Calculated properties

ferroelectric orthorhombic HfO2, Ti(Hf)–O(i), charge +2, at a 3-fold site of O, C1 symmetry, local vibrational mode: the 2nd highest of 2, mainly a stretch of O-O / r2SCAN (remark: its lab check passed, but had no case like this) / harmonic vibrational frequency: 882 cm⁻¹ / harmonic frequency with ¹⁸O replacing ¹⁶O at both O sites of the defect: 857 cm⁻¹ / harmonic vibrational frequency with one ¹⁶O atom 1.48 Å from the defect's O replaced by ¹⁸O: 858 cm⁻¹
Al(CH3)2F_ads on platinum (111) / r2SCAN+rVV10//rev-vdW-DF2 (remark: the same calculation in rev-vdW-DF2 missed its lab check on binding energies; a bond is so stretched that an adsorbate may be little more than its pieces) / Gibbs free energy change on adsorption (harmonic) at 200 °C and 10 Pa: -1.48 eV / Gibbs free energy change on adsorption (harmonic) at 300 °C and 10 Pa: -1.19 eV / Gibbs free energy change on adsorption (harmonic) at 400 °C and 10 Pa: -0.91 eV
pristine MgO(100), etch step CCl4(g) → CCl3 (on 2 Mg) + Cl (on 2 Mg), where the CCl3 is held only through its Cl, with no bond from its C to the surface (CCl4 breaking its C-Cl bond), cell area 1.41 nm² / r2SCAN+rVV10 (remark: the saddle may be that of another motion; charges from the smooth valence density) / sum of the Bader charges of the atoms from the gas phase at the TS: -0.53 e
non-crystalline SiO2 having 1.4 free OH groups per nm² of surface, one impact of a neutral 25 eV Xe atom, incidence: normal, impact parameters: 0.34 Å (O, 0.6 Å deep) and 1.46 Å (Si, 1.2 Å deep), slab temperature: 0 K, depth origin: topmost host atom, positive downward / r2SCAN molecular dynamics (remark: one trajectory, not a mean; a learned potential made the glass) / distance from the impinging particle to its closest neighbor after 64.3 fs of simulation time: 2.17 Å / distance from the impinging particle to its closest neighbor after 85.3 fs of simulation time: 2.41 Å / distance from the impinging particle to its closest neighbor after 176.8 fs of simulation time: 3.29 Å / distance from the impinging particle to its closest neighbor after 295.3 fs of simulation time: 2.74 Å / distance from the impinging particle to its closest neighbor after 416.8 fs of simulation time: 3.15 Å / distance from the impinging particle to its closest neighbor after 578.8 fs of simulation time: 3.16 Å
polar orthorhombic (Pca21) Hf0.5Zr0.5O2 with Gd on 12.5% of the cation sites and compensating vacancies on 3.12% of the O sites, (111) film at +2% biaxial strain, one quasi-random Hf14Zr14Gd4O62 cell, uniform polarization reversal with oxygen crossing the cation planes, through Pbcm / PBEsol (remark: not checked against measurements; the polar phase is strongly distorted) / polarization reversal barrier: 176.3 meV per formula unit / ΔE(reversed − initial), same dopant site occupancy: 20.3 meV per formula unit / ½ΔP on switching, c-axis component: 73.9 μC/cm²
reaction of adsorbed cyclo[CCCHCHCHCH] with adsorbed O to adsorbed cyclo[CCCCHCHCH] and OH on Rh(100) / harmonic transition-state theory on optB88-vdW//rev-vdW-DF2 (remark: the same calculation in rev-vdW-DF2 missed its lab check on barriers) / log10(k_f/s⁻¹) at 200 °C, per site at unit coverages: 0.6 / log10(k_f/s⁻¹) at 300 °C, per site at unit coverages: 2.7 / log10(k_f/s⁻¹) at 400 °C, per site at unit coverages: 4.2 / log10 of the reverse reaction rate per site in s⁻¹ at unit coverages and 300 °C: 12.5
2×1-reconstructed Si(001) with all other surface sites terminated by H, reaction SnH3* + H* → SnH2* + H2(g) (elimination from an adsorbed fragment; the group's H leaves with the other site's H) at the two atoms of one dimer (Si-SnH3 and Si-H), cell area 2.36 nm² / transition-state theory on RPBE//r2SCAN+rVV10 (remark: not checked against measurements) / base-10 logarithm of the rate constant in s⁻¹ for crossing the activation barrier at 400 °C: 0.0 / base-10 logarithm of the rate constant in s⁻¹ for crossing the activation barrier at 600 °C: 3.3 / base-10 logarithm of the rate constant in s⁻¹ for crossing the activation barrier at 800 °C: 5.4 / base-10 logarithm of the rate constant in s⁻¹ for crossing the activation barrier at 1000 °C: 6.8
CSi (space group P6_3mc), cleavage along the (10-10) plane, wurtzite-type, cleavage plane between layers spaced 1.77 Å apart, exposing silicon and carbon on each face / r2SCAN / traction at a rigid opening displacement of 0.15 Å: 33.0 GPa / traction at a rigid opening displacement of 0.3 Å: 48.6 GPa / traction at a rigid opening displacement of 0.45 Å: 54.2 GPa / traction at a rigid opening displacement of 0.52 Å: 54.7 GPa / traction at a rigid opening displacement of 0.6 Å: 54.1 GPa / traction at a rigid opening displacement of 0.8 Å: 49.2 GPa
the reactant complex of the gas-phase ligand exchange Nb(CH3O)5 + AlCl3 → Nb(CH3O)4Cl + Al(CH3O)Cl2, singlet / ωB97X-D3(BJ) / Al-O internuclear distance for the bond formed in going from reactants to products: 1.82 Å / Mayer bond order of the Al–O bond formed in the reaction: 0.66
Si2N2O (space group Cmc21), P on Si's site next to P on Si's site, charge +1, spin 1/2, about C1 symmetry, nucleus: N with 1 P at 1.67 Å and 2 Si at 1.75 to 1.76 Å, 1.67 Å from the atom with the most spin / r2SCAN on HSE06 geometries (remark: this charge is never the stable one; in a test radical the isotropic part was over 25% off the all-electron value) / ¹⁴N isotropic hyperfine coupling constant: 29.0 MHz / axial part b of the ¹⁴N hyperfine interaction (A∥ = a_iso + 2b): 4.38 MHz
reaction CN* → C* + N* on Al/Co-terminated CoAl(110) precovered with 3.3 I per nm², supercell area of 0.91 nm² / optB88-vdW//rev-vdW-DF2 (remark: not checked against measurements) / reaction energy with each species adsorbed separately: 0.37 eV
Ba-doped polar orthorhombic HfO2 (Pca2₁) with Ba on 6.25% of cation sites and charge-compensating vacancies on 3.12% of O sites, film orientation (001), -2% biaxial strain, Hf30Ba2O62 simulation cell, one quasi-random structure / r2SCAN (remark: not checked against measurements) / tr(ε^S)/3 (static, relative): 20.7 / out-of-plane static relative permittivity of the film, strain-clamped: 23.1 / ⟨ε_∞⟩: 4.68 / long-axis (a) static dielectric constant, strain-clamped: 18.7 / strain-clamped static dielectric constant ε_bb: 20.2 / low-frequency dielectric constant along [001], the polar axis, at constant strain: 23.1
second transition state in the aqueous cleavage of the Si-C bond of SiF3-CH2SiH3 (a cluster model of SiC or SiCO) by water (helped by NH3), 3 further explicit waters, etchant at 1 mol/L, associative path; at this point: Si-O forms, Si-C breaks and H transfer / ωB97M-V/SMD//B3LYP-D4 / Si-C Wiberg bond order (bond to the leaving group): 0.33 / intrinsic atomic orbital partial charge on the central silicon atom: 1.94 e / intrinsic atomic orbital (IAO) charge of the departing carbon: -1.10 e / Wiberg index for the partially formed Si-O bond: 0.43
beta-N4Si3 (space group P6_3/m), C(Si)–Ti(Si), charge -1, spin 1/2, about Cs symmetry, nucleus: N with 1 C at 1.34 Å, 1 Si at 1.71 Å and 1 Ti at 1.99 Å, 1.99 Å from the atom with the most spin / DD-PBE0 on HSE06 geometries / ¹⁴N isotropic hyperfine coupling constant: -2.53 MHz / axial part b of the ¹⁴N hyperfine interaction (A∥ = a_iso + 2b): -0.53 MHz / net spin within the atom's Voronoi cell: 0.019 electrons
amorphous Ga-Zn oxide (Ga:Zn = 2:1), O atom (bonded to 2 Ga and 2 Zn; 3.07 Å from the defect) at interstitial H (charge -1; as H on metal; nearest metals Ga at 1.6 Å, Zn at 2.5 Å, Zn at 3.0 Å, Zn at 3.1 Å and Zn at 3.2 Å) / HSE06 on r2SCAN geometries (remark: such values missed their lab check; a learned potential made the glass; usually not the lowest form at this charge) / ¹⁷O NMR quadrupolar coupling parameter C_Q: 4.10 MHz
clean (110) surface of tantalum, surface Ta atom (bonded to 10 Ta, and to 2 Si of the adsorbate; 0.1 Å below the adsorbate-free surface's top heavy atom) beside reacted Si2Cl6 (split into ClSi (on Ta), 5 × Cl (on Ta) and Si (on Ta)), θ = 0.81 nm⁻² / r2SCAN+rVV10 (remark: other products may be lower) / smallest bond length d(Ta–Ta): 2.72 Å / maximum bond distance r_max(Ta–Ta): 3.46 Å / shortest Ta–Si_ads bond distance: 2.44 Å / d_max(Ta–Si_ads): 2.49 Å
diamond-cubic Ge (space group Fd-3m), As on Ge's site next to Bi on Ge's site, at the measured lattice, charge 0, atom: Bi with 3 Ge at 2.71 Å and 1 As at 3.30 Å, part of the defect / HSE06 ΔSCF on r2SCAN geometries (remark: such values missed their lab check, which had only other elements; one k-point can split like atoms by about 0.3 eV; the frozen core may make Bi's shifts too large) / Bi 4f binding energy minus that of bismuth substituting for germanium in charge state +1: -0.74 eV
wurtzite GaN, Li(Ga)–Sc(Ga), net magnetization 1 μB (q = -1), 0 μB (q = -2) / HSE06 / transition level ε(−/2−) measured from the VBM: 1.13 eV / transition level ε(−/2−) measured down from the CBM: 2.08 eV
an O vacancy with added F near the interface of Si4O5N2 on Si(001), 4.7 Å into the amorphous Si4O5N2 from interface 1 / HISS (remark: one site in one model; one charge is only metastable; its depth differs with its charge; the same calculation in HSE06 missed its lab check) / ε(0/-1) − E_VBM, Si: 1.87 eV
formation of Mo(NH2)(PF3)* and PF3* from Mo(NH2)(PF3)2* on the Mo/N-terminated (001) facet of β-phase Mo2N / RPBE//rev-vdW-DF2 (remark: this method puts whole depositions too far uphill) / reaction energy with each species adsorbed separately: -0.12 eV
Cu (space group Fm-3m), unsupported (110) film with a thickness of 1.14 nm, made, 9 atomic planes, ordered array of 5.5 N adatoms per nm² on the upper surface, at 300 K, current flow in the [001] direction / RPBE on rescaled r2SCAN geometries (remark: not checked against measurements) / ballistic Landauer conductance per width: 8.37 G₀/nm / ballistic Landauer conductance per cross-sectional area G/A: 0.555 ×10¹⁵ S/m² / ballistic conductance per unit area relative to bulk: 0.528 / σ/σ_bulk in the constant relaxation time approximation with τ = τ_bulk: 0.305 / ballistic conductance ratio G/G_clean (same crystallographic direction): 0.621
amorphous InGaZnO4 of low density (4.75 g/cm³), In atom (bonded to 5 O; 2.79 Å from the defect) at two interstitial H from a split H2 (charge 0; as one H on metal and a hydroxyl; the metals nearest to either H are In at 1.7 Å, Zn at 2.4 Å, Zn at 2.4 Å, In at 2.8 Å and Zn at 3.4 Å) / LAK on r2SCAN geometries (remark: such values missed their lab check, which had only other elements; a learned potential made the glass; the structure isn't a minimum in HSE06) / ¹¹⁵In quadrupole coupling C_Q (eQV_zz/h): -237 MHz
H substituting for one Al atom at a depth of 4.3 Å in Al/Rh-terminated RhAl(110), H at the vacancy edge, cost of creating the vacancy included / rev-vdW-DF2 (remark: this method missed its lab check on pure metals) / H-for-Al substitution energy vs. ½ H2(g) and bulk Al: 2.84 eV
clean GaAs(111)B-2×2, reaction H2O(g) → OH* + H* (dissociative adsorption) at two atoms of one trimer (bare As and bare As), 1.66 nm² cell / r2SCAN+rVV10 / transition-state interatomic distance of the O–As bond made in the reaction: 2.13 Å / transition-state interatomic distance of the H–As bond made in the reaction: 1.57 Å / TS bond length of the O–H bond that is cleaved: 1.73 Å / lower bound on the imaginary frequency of the transition state: 805 cm⁻¹